First-principles data

CuGePS [No. 160] by HSE06+SOC → undoped electrical conductivity over relaxation time along the a axis at 300 K 1.8e-05 ×10¹⁸ per Ω m s, undoped electrical conductivity over relaxation time along the a axis at 600 K 0.026 ×10¹⁸ per Ω m s, undoped electrical conductivity over relaxation time along the a axis at 900 K 0.39 ×10¹⁸ per Ω m s, undoped electrical conductivity over relaxation time along the c axis at 300 K 8.7e-06 ×10¹⁸ per Ω m s, undoped electrical conductivity over relaxation time along the c axis at 600 K 0.012 ×10¹⁸ per Ω m s, undoped electrical conductivity over relaxation time along the c axis at 900 K 0.16 ×10¹⁸ per Ω m s
calcium bismuth iridium oxide Ca<sub>2</sub>BiIrO<sub>8</sub> [No. 65] by r2SCAN+SOC (remark: The undoped crystal's own electrons and holes change the coefficient by 10 μV/K or more up to 10¹⁹ per cm³ at 600 K and up to 10²⁰ at 900 K, and the second set's often at heavier doping and lower temperature too. Those values hang on the gap, and on giving electrons and holes the same relaxation time. r2SCAN usually makes a gap too narrow. HSE06 gives these bands a gap of 1.25 eV) → undoped electrical conductivity over relaxation time along the c axis at 300 K 0.0013 ×10¹⁸ per Ω m s, undoped electrical conductivity over relaxation time along the c axis at 600 K 0.27 ×10¹⁸ per Ω m s, undoped electrical conductivity over relaxation time along the c axis at 900 K 1.7 ×10¹⁸ per Ω m s
Ba2Bi2O2S3 [C2/m] by r2SCAN+SOC → intrinsic conductivity normalised by the relaxation time τ at 900 K 0.0011 ×10¹⁸ per Ω m s
tantalum iridium silicide TaIrSi [No. 62] by HSE06+SOC → undoped electrical conductivity over relaxation time along the a axis at 300 K 62 ×10¹⁸ per Ω m s, undoped electrical conductivity over relaxation time along the a axis at 600 K 61 ×10¹⁸ per Ω m s, undoped electrical conductivity over relaxation time along the a axis at 900 K 61 ×10¹⁸ per Ω m s, conductivity-to-relaxation-time ratio (undoped, b direction, 300 K) 85 ×10¹⁸ per Ω m s, conductivity-to-relaxation-time ratio (undoped, b direction, 600 K) 88 ×10¹⁸ per Ω m s, conductivity-to-relaxation-time ratio (undoped, b direction, 900 K) 93 ×10¹⁸ per Ω m s
Mg2Cd3TeS4 [I-4m2] by r2SCAN+SOC → undoped electrical conductivity over relaxation time along the a axis at 900 K 0.0026 ×10¹⁸ per Ω m s, undoped electrical conductivity over relaxation time along the c axis at 900 K 0.0018 ×10¹⁸ per Ω m s
ZnIr2S4 [Fd-3m] by r2SCAN+SOC (remark: The undoped crystal's own electrons and holes change the coefficient by 10 μV/K or more up to 10¹⁸ per cm³ at 900 K, and the second set's often at heavier doping and lower temperature too. Those values hang on the gap, and on giving electrons and holes the same relaxation time. r2SCAN usually makes a gap too narrow. HSE06 gives these bands a gap of 2.13 eV) → intrinsic conductivity normalised by the relaxation time τ at 900 K 0.013 ×10¹⁸ per Ω m s
Ti3B4 [Immm] by HSE06+SOC → undoped electrical conductivity over relaxation time along the a axis at 300 K 710 ×10¹⁸ per Ω m s, undoped electrical conductivity over relaxation time along the a axis at 600 K 700 ×10¹⁸ per Ω m s, undoped electrical conductivity over relaxation time along the a axis at 900 K 700 ×10¹⁸ per Ω m s, conductivity-to-relaxation-time ratio (undoped, b direction, 300 K) 290 ×10¹⁸ per Ω m s, conductivity-to-relaxation-time ratio (undoped, b direction, 600 K) 300 ×10¹⁸ per Ω m s, conductivity-to-relaxation-time ratio (undoped, b direction, 900 K) 300 ×10¹⁸ per Ω m s
potassium platinum selenide KPt<sub>2</sub>Se<sub>3</sub> [No. 166] by HSE06+SOC → undoped electrical conductivity over relaxation time along the a axis at 900 K 0.0022 ×10¹⁸ per Ω m s, undoped electrical conductivity over relaxation time along the c axis at 900 K 0.0012 ×10¹⁸ per Ω m s
body-centered tetragonal NbO<sub>2</sub> [No. 88] by r2SCAN+SOC (remark: The undoped crystal's own electrons and holes change the coefficient by 10 μV/K or more up to 10¹⁹ per cm³ at 600 K and up to 10²⁰ at 900 K, and the second set's often at heavier doping and lower temperature too. Those values, of which some even have their sign reversed, hang on the gap, and on giving electrons and holes the same relaxation time. r2SCAN usually makes a gap too narrow. HSE06 gives these bands a gap of 1.49 eV; The holes are so heavy that they may hop rather than move in bands, which the calculation assumes) → undoped electrical conductivity over relaxation time along the a axis at 600 K 0.015 ×10¹⁸ per Ω m s, undoped electrical conductivity over relaxation time along the a axis at 900 K 0.23 ×10¹⁸ per Ω m s, undoped electrical conductivity over relaxation time along the c axis at 600 K 0.015 ×10¹⁸ per Ω m s, undoped electrical conductivity over relaxation time along the c axis at 900 K 0.22 ×10¹⁸ per Ω m s
indium aluminum antimonide In<sub>2</sub>AlSb<sub>3</sub> [No. 119] by r2SCAN+SOC (remark: The undoped crystal's own electrons and holes change the coefficient by 10 μV/K or more up to 10¹⁹ per cm³ at 900 K, and the second set's often at heavier doping and lower temperature too. Those values hang on the gap, and on giving electrons and holes the same relaxation time. r2SCAN usually makes a gap too narrow. HSE06 gives these bands a gap of 0.70 eV) → intrinsic conductivity normalised by the relaxation time τ at 300 K 4.4e-05 ×10¹⁸ per Ω m s, intrinsic conductivity normalised by the relaxation time τ at 600 K 0.017 ×10¹⁸ per Ω m s, intrinsic conductivity normalised by the relaxation time τ at 900 K 0.16 ×10¹⁸ per Ω m s
FeTa2S6 [Cm] by r2SCAN+SOC (remark: The undoped crystal's own electrons and holes change the coefficient by 10 μV/K or more up to 10¹⁸ per cm³ at 900 K, and the second set's often at heavier doping and lower temperature too. Those values hang on the gap, and on giving electrons and holes the same relaxation time. r2SCAN usually makes a gap too narrow. HSE06 gives these bands a gap of 1.79 eV) → σ/τ in the direction of maximum conductivity at zero doping and T = 600 K 0.00012 ×10¹⁸ per Ω m s, σ/τ in the direction of maximum conductivity at zero doping and T = 900 K 0.011 ×10¹⁸ per Ω m s, second-largest principal value of intrinsic σ/τ at 600 K 0.00010 ×10¹⁸ per Ω m s, second-largest principal value of intrinsic σ/τ at 900 K 0.010 ×10¹⁸ per Ω m s, undoped σ/τ along the least conducting axis at 600 K 1.5e-05 ×10¹⁸ per Ω m s, undoped σ/τ along the least conducting axis at 900 K 0.0014 ×10¹⁸ per Ω m s
TmAgTe2 [P-421m] by r2SCAN+SOC (remark: The undoped crystal's own electrons and holes change the coefficient by 10 μV/K or more up to 10¹⁸ per cm³ at 900 K, and the second set's often at heavier doping and lower temperature too. Those values hang on the gap, and on giving electrons and holes the same relaxation time. r2SCAN usually makes a gap too narrow. In the DFT code and without spin-orbit coupling, HSE06 gives these bands a gap of 1.40 eV) → intrinsic conductivity normalised by the relaxation time τ at 600 K 0.00029 ×10¹⁸ per Ω m s, intrinsic conductivity normalised by the relaxation time τ at 900 K 0.015 ×10¹⁸ per Ω m s
potassium copper selenide KCu<sub>3</sub>Se<sub>2</sub> [No. 12] by r2SCAN+SOC (remark: The undoped crystal's own electrons and holes change the coefficient by 10 μV/K or more up to 10¹⁹ per cm³ at 600 K and up to 10²⁰ at 900 K, and the second set's often at heavier doping and lower temperature too. Those values, of which some even have their sign reversed, hang on the gap, and on giving electrons and holes the same relaxation time. r2SCAN usually makes a gap too narrow. HSE06 gives these bands a gap of 1.02 eV) → undoped σ/τ along the least conducting axis at 300 K 0.0013 ×10¹⁸ per Ω m s, undoped σ/τ along the least conducting axis at 600 K 0.13 ×10¹⁸ per Ω m s, undoped σ/τ along the least conducting axis at 900 K 0.72 ×10¹⁸ per Ω m s
cubic RuTe<sub>2</sub> by r2SCAN+SOC (remark: The undoped crystal's own electrons and holes change the coefficient by 10 μV/K or more up to 10¹⁸ per cm³ at 300 K, up to 10²⁰ at 600 K and up to 10²¹ at 900 K, and the second set's often at heavier doping and lower temperature too. Those values, of which some even have their sign reversed, hang on the gap, and on giving electrons and holes the same relaxation time. r2SCAN usually makes a gap too narrow. HSE06 gives these bands a gap of 0.72 eV) → intrinsic conductivity normalised by the relaxation time τ at 300 K 0.026 ×10¹⁸ per Ω m s, intrinsic conductivity normalised by the relaxation time τ at 600 K 0.93 ×10¹⁸ per Ω m s, intrinsic conductivity normalised by the relaxation time τ at 900 K 3.3 ×10¹⁸ per Ω m s
CsCu3O2 [P-3m1] by r2SCAN+SOC → intrinsic conductivity normalised by the relaxation time τ at 900 K 0.00030 ×10¹⁸ per Ω m s
chalcopyrite MgSnAs<sub>2</sub> by r2SCAN+SOC (remark: The undoped crystal's own electrons and holes change the coefficient by 10 μV/K or more up to 10¹⁸ per cm³ at 900 K, and the second set's often at heavier doping and lower temperature too. Those values hang on the gap, and on giving electrons and holes the same relaxation time. r2SCAN usually makes a gap too narrow. HSE06 gives these bands a gap of 1.25 eV) → intrinsic conductivity normalised by the relaxation time τ at 600 K 0.00025 ×10¹⁸ per Ω m s, intrinsic conductivity normalised by the relaxation time τ at 900 K 0.011 ×10¹⁸ per Ω m s
calcium tungsten nitride Ca<sub>3</sub>W<sub>2</sub>N<sub>6</sub> [No. 139] by HSE06+SOC → intrinsic conductivity normalised by the relaxation time τ at 300 K 83 ×10¹⁸ per Ω m s, intrinsic conductivity normalised by the relaxation time τ at 600 K 84 ×10¹⁸ per Ω m s, intrinsic conductivity normalised by the relaxation time τ at 900 K 85 ×10¹⁸ per Ω m s
Cu<sub>2</sub>HgGeTe<sub>2</sub>Se<sub>2</sub> [No. 5] by r2SCAN+SOC (remark: The undoped crystal's own electrons and holes change the coefficient by 10 μV/K or more up to 10¹⁹ per cm³ at 300 K, up to 10²⁰ at 600 K and up to 10²⁰ at 900 K, and the second set's often at heavier doping and lower temperature too. Those values, of which some even have their sign reversed, hang on the overlap, and on giving electrons and holes the same relaxation time. r2SCAN can close a real gap. HSE06 gives these bands a gap of 0.34 eV) → σ/τ in the direction of maximum conductivity at zero doping and T = 300 K 1.7 ×10¹⁸ per Ω m s, σ/τ in the direction of maximum conductivity at zero doping and T = 600 K 4.2 ×10¹⁸ per Ω m s, σ/τ in the direction of maximum conductivity at zero doping and T = 900 K 7.7 ×10¹⁸ per Ω m s, second-largest principal value of intrinsic σ/τ at 300 K 1.6 ×10¹⁸ per Ω m s, second-largest principal value of intrinsic σ/τ at 600 K 4.2 ×10¹⁸ per Ω m s, second-largest principal value of intrinsic σ/τ at 900 K 7.6 ×10¹⁸ per Ω m s
strontium tin selenide Sr<sub>2</sub>SnSe<sub>3</sub> [No. 71] by r2SCAN+SOC → intrinsic conductivity normalised by the relaxation time τ at 900 K 0.0034 ×10¹⁸ per Ω m s
lutetium silver silicide LuAgSi [No. 189] by HSE06+SOC → undoped electrical conductivity over relaxation time along the a axis at 300 K 27 ×10¹⁸ per Ω m s, undoped electrical conductivity over relaxation time along the a axis at 600 K 28 ×10¹⁸ per Ω m s, undoped electrical conductivity over relaxation time along the a axis at 900 K 31 ×10¹⁸ per Ω m s, undoped electrical conductivity over relaxation time along the c axis at 300 K 80 ×10¹⁸ per Ω m s, undoped electrical conductivity over relaxation time along the c axis at 600 K 86 ×10¹⁸ per Ω m s, undoped electrical conductivity over relaxation time along the c axis at 900 K 94 ×10¹⁸ per Ω m s
Sr<sub>2</sub>ZnSbP [No. 11] by HSE06+SOC → σ/τ in the direction of maximum conductivity at zero doping and T = 600 K 0.0013 ×10¹⁸ per Ω m s, σ/τ in the direction of maximum conductivity at zero doping and T = 900 K 0.051 ×10¹⁸ per Ω m s, second-largest principal value of intrinsic σ/τ at 600 K 0.00033 ×10¹⁸ per Ω m s, second-largest principal value of intrinsic σ/τ at 900 K 0.013 ×10¹⁸ per Ω m s, undoped σ/τ along the least conducting axis at 600 K 0.00029 ×10¹⁸ per Ω m s, undoped σ/τ along the least conducting axis at 900 K 0.011 ×10¹⁸ per Ω m s
Bi<sub>3</sub>O<sub>2</sub>Se<sub>3</sub> [No. 139] by r2SCAN+SOC (remark: The undoped crystal's own electrons and holes change the coefficient by 10 μV/K or more up to 10¹⁹ per cm³ at 300 K, up to 10²⁰ at 600 K and up to 10²⁰ at 900 K, and the second set's often at heavier doping and lower temperature too. Those values, of which some even have their sign reversed, hang on the gap, and on giving electrons and holes the same relaxation time. r2SCAN usually makes a gap too narrow. HSE06 gives these bands a gap of 0.38 eV) → undoped electrical conductivity over relaxation time along the a axis at 300 K 0.76 ×10¹⁸ per Ω m s, undoped electrical conductivity over relaxation time along the a axis at 600 K 5.6 ×10¹⁸ per Ω m s, undoped electrical conductivity over relaxation time along the a axis at 900 K 12 ×10¹⁸ per Ω m s
silver cadmium gallium telluride AgCdGaTe<sub>3</sub> [No. 8] by HSE06+SOC → undoped σ/τ along the least conducting axis at 300 K 3.4e-06 ×10¹⁸ per Ω m s, undoped σ/τ along the least conducting axis at 600 K 0.0040 ×10¹⁸ per Ω m s, undoped σ/τ along the least conducting axis at 900 K 0.050 ×10¹⁸ per Ω m s
YB<sub>2</sub>C<sub>2</sub> [No. 127] by r2SCAN+SOC (remark: The undoped crystal's own electrons and holes change the coefficient by 10 μV/K or more up to 10²¹ per cm³ at 300 K, up to 10²¹ at 600 K and up to 10²¹ at 900 K, and the second set's often at heavier doping and lower temperature too. Those values, of which some even have their sign reversed, hang on the overlap, and on giving electrons and holes the same relaxation time. r2SCAN can close a real gap. HSE06 gives these bands no gap) → undoped electrical conductivity over relaxation time along the a axis at 300 K 560 ×10¹⁸ per Ω m s, undoped electrical conductivity over relaxation time along the a axis at 600 K 560 ×10¹⁸ per Ω m s, undoped electrical conductivity over relaxation time along the a axis at 900 K 550 ×10¹⁸ per Ω m s, undoped electrical conductivity over relaxation time along the c axis at 300 K 560 ×10¹⁸ per Ω m s, undoped electrical conductivity over relaxation time along the c axis at 600 K 550 ×10¹⁸ per Ω m s, undoped electrical conductivity over relaxation time along the c axis at 900 K 540 ×10¹⁸ per Ω m s
Bi<sub>2</sub>OSe<sub>2</sub> [No. 129] by HSE06+SOC → intrinsic conductivity normalised by the relaxation time τ at 300 K 0.00098 ×10¹⁸ per Ω m s, intrinsic conductivity normalised by the relaxation time τ at 600 K 0.19 ×10¹⁸ per Ω m s, intrinsic conductivity normalised by the relaxation time τ at 900 K 1.3 ×10¹⁸ per Ω m s
zinc indium gallium selenide ZnInGaSe<sub>4</sub> [No. 82] by r2SCAN+SOC → intrinsic conductivity normalised by the relaxation time τ at 900 K 0.00021 ×10¹⁸ per Ω m s
ordered Hg<sub>0.5</sub>Cd<sub>0.5</sub>Se [No. 31] by r2SCAN+SOC (remark: The undoped crystal's own electrons and holes change the coefficient by 10 μV/K or more up to 10¹⁸ per cm³ at 300 K, up to 10¹⁹ at 600 K and up to 10²⁰ at 900 K, and the second set's often at heavier doping and lower temperature too. Those values, of which some even have their sign reversed, hang on the gap, and on giving electrons and holes the same relaxation time. r2SCAN usually makes a gap too narrow. HSE06 gives these bands a gap of 0.56 eV) → intrinsic conductivity normalised by the relaxation time τ at 300 K 0.10 ×10¹⁸ per Ω m s, intrinsic conductivity normalised by the relaxation time τ at 600 K 0.66 ×10¹⁸ per Ω m s, intrinsic conductivity normalised by the relaxation time τ at 900 K 1.6 ×10¹⁸ per Ω m s
AlSiTe3 [P-31m] by r2SCAN+SOC (remark: The undoped crystal's own electrons and holes change the coefficient by 10 μV/K or more up to 10¹⁸ per cm³ at 900 K, and the second set's often at heavier doping and lower temperature too. Those values hang on the gap, and on giving electrons and holes the same relaxation time. r2SCAN usually makes a gap too narrow. HSE06 gives these bands a gap of 1.47 eV) → undoped electrical conductivity over relaxation time along the a axis at 600 K 6.3e-05 ×10¹⁸ per Ω m s, undoped electrical conductivity over relaxation time along the a axis at 900 K 0.0073 ×10¹⁸ per Ω m s, undoped electrical conductivity over relaxation time along the c axis at 600 K 3e-05 ×10¹⁸ per Ω m s, undoped electrical conductivity over relaxation time along the c axis at 900 K 0.0039 ×10¹⁸ per Ω m s
alpha-ZrNI by r2SCAN+SOC → undoped electrical conductivity over relaxation time along the a axis at 900 K 0.0011 ×10¹⁸ per Ω m s, conductivity-to-relaxation-time ratio (undoped, b direction, 900 K) 0.00068 ×10¹⁸ per Ω m s, undoped electrical conductivity over relaxation time along the c axis at 900 K 8.3e-05 ×10¹⁸ per Ω m s
K2AgSb [Cmcm] by r2SCAN+SOC (remark: The undoped crystal's own electrons and holes change the coefficient by 10 μV/K or more up to 10¹⁸ per cm³ at 900 K, and the second set's often at heavier doping and lower temperature too. Those values hang on the gap, and on giving electrons and holes the same relaxation time. r2SCAN usually makes a gap too narrow. HSE06 gives these bands a gap of 1.67 eV) → undoped electrical conductivity over relaxation time along the a axis at 900 K 0.00091 ×10¹⁸ per Ω m s, conductivity-to-relaxation-time ratio (undoped, b direction, 900 K) 0.00085 ×10¹⁸ per Ω m s, undoped electrical conductivity over relaxation time along the c axis at 900 K 0.0034 ×10¹⁸ per Ω m s
Bi<sub>2</sub>Cu<sub>2</sub>O<sub>2</sub>TeS [No. 99] by r2SCAN+SOC (remark: The undoped crystal's own electrons and holes change the coefficient by 10 μV/K or more up to 10²⁰ per cm³ at 300 K, up to 10²⁰ at 600 K and up to 10²¹ at 900 K, and the second set's often at heavier doping and lower temperature too. Those values hang on the gap, and on giving electrons and holes the same relaxation time. r2SCAN usually makes a gap too narrow. HSE06 gives these bands a gap of 0.27 eV) → undoped electrical conductivity over relaxation time along the a axis at 300 K 2.0 ×10¹⁸ per Ω m s, undoped electrical conductivity over relaxation time along the a axis at 600 K 8.4 ×10¹⁸ per Ω m s, undoped electrical conductivity over relaxation time along the a axis at 900 K 16 ×10¹⁸ per Ω m s, undoped electrical conductivity over relaxation time along the c axis at 300 K 0.097 ×10¹⁸ per Ω m s, undoped electrical conductivity over relaxation time along the c axis at 600 K 0.39 ×10¹⁸ per Ω m s, undoped electrical conductivity over relaxation time along the c axis at 900 K 1.4 ×10¹⁸ per Ω m s
ordered Hg<sub>0.5</sub>Cd<sub>0.5</sub>S [No. 33] by HSE06+SOC → undoped electrical conductivity over relaxation time along the a axis at 900 K 0.0017 ×10¹⁸ per Ω m s, conductivity-to-relaxation-time ratio (undoped, b direction, 900 K) 0.0017 ×10¹⁸ per Ω m s, undoped electrical conductivity over relaxation time along the c axis at 900 K 0.0019 ×10¹⁸ per Ω m s